First-principles data

- TlBi(SeO4)2 (R-3): r2SCAN+SOC valence spin splitting 0.00 meV, valence spin splitting coefficient α 0.00 eV Å, conduction spin splitting 0.00 meV, conduction spin splitting coefficient α 0.00 eV Å
- orthorhombic Zr6TiRh5 (No. 71): r2SCAN magnetisation 0.14 T, spin polarisation at Fermi level -4 %